Calculated properties

| Crystal | Symmetry | System | Theory | Remark | Result | experiment |
|---|---|---|---|---|---|---|
| L21 YAg2In(110) | - | 9.7 Å film | r²SCAN | - | surface energy 1.1 J/m² | - |
| Ta2Pt9Al | P4/mmm | neutral C interstitial, 24-atom cell | HSE | - | density of states within about 0.4 eV of the Fermi level 0.318 states/eV per atom | - |
| TiSnS4 | P3m1 | neutral Ti vacancy defect (site 2 of 2), 36-atom cell, from the pure elements | r²SCAN+D3(BJ) | - | formation energy 5.5 eV | - |
| ZrS3 | P21/m | Pb substituting for Zr, 1 in 8 | TASK | - | net spin moment of the cell 2 μB; largest spin moment on one atom 0.235 μB | - |
| Pd2CuIn3 | P4/mmm | - | r²SCAN-L | - | density of states within about 0.4 eV of the Fermi level 0.299 states/eV per atom | - |
| Au2Cu8Si | C2/m | (100) surface, 19.0 Å film | HISS | - | calculated band gap 0.0 eV | - |
| YNiIn(10-10) | P-62m | 12.7 Å film | EV93 | - | density of states within about 0.2 eV of the Fermi level 0.865 states/eV per atom | - |
| K4BeP2 | R-3m | - | r²SCAN+D3(BJ)-ATM | - | formation energy -0.5 eV per atom | - |
| Ru2Co2NiAl5 | Amm2 | (010) surface, 8.1 Å film | GGA-PBEsol | - | magnetic moment 0.0 μB per atom | - |
| MgAg4Al2(0001) | R-3m | 6.9 Å film | r²SCAN+rVV10 | doubtful: it includes the strain energy of another functional's geometry | surface energy 1.0 J/m² | - |
| MgZn7SeTe7 | Pmm2 | - | optPBE-vdW | - | hole mass (harmonic mean over directions) 0.197 m_e; energy of mixing from Mg8SeTe7 and Zn8SeTe7 in the Pmm2 structure -8.356 meV/atom | - |
| YCu6Ge2 | P4/mmm | neutral B interstitial, 36-atom cell | HSE | - | density of states within about 0.4 eV of the Fermi level 0.256 states/eV per atom | - |
| Ta2Ni3Ge | P63/mmc | - | SevenNet-l3i5 (machine-learned potential) | - | volume 13 Å³ per atom | - |
| CoPdSi4 | R-3m | neutral Pd vacancy defect, 24-atom cell, from the pure elements | HSE | doubtful: it includes the strain energy of another functional's geometry | formation energy 3.0 eV | - |
| Ti3Ga2N | P4132 | - | GGA-PBEsol | - | formation energy -1.0 eV per atom | - |
| γ-TiCu | - | Li substituting for Cu, 12.5% Li | HSEsol | - | density of states within about 0.4 eV of the Fermi level 0.433 states/eV per atom | - |
| KCd2Zn2As3 | R-3m | Se substituting for As (4-fold site), 1 in 12 | r²SCAN | doubtful | substitution energy 0.0 eV | - |
| MgZr3Pt2PdIn2 | Amm2 | (010) surface, 13.1 Å film | r²SCAN | - | work function 4.1 eV | - |
| zinc-blende MgSe | F-43m | Rh substituting for Mg, 1 in 27 | LC-ωPBE | doubtful | calculated widest gap near the Fermi level 7.363 eV | undoped MgSe (zinc blende, F-43m): band gap = 4.05 eV (300 K) |
| tin(II) iodide | C2/m | - | HSE | - | calculated widest gap near the Fermi level 2.227 eV; calculated gap between filled and empty levels 2.227 eV | band gap = 2.4 eV |
| Ti2GaC | R-3m | neutral C interstitial, 64-atom cell, from the pure elements | MACE-MPA-0 (machine-learned potential) | - | formation energy 0.6 eV | - |
| Cs2PbO2 | P-1 | - | HSE | - | volume 30 Å³ per atom | - |
| Ga6Te5Se | Cm | - | r²SCAN+D4 | - | hole mass (harmonic mean over directions) 0.393 m_e | - |
| SrCaW2O8 | P2 | - | DFT-LDA | - | electron effective mass 2.22 electron masses | - |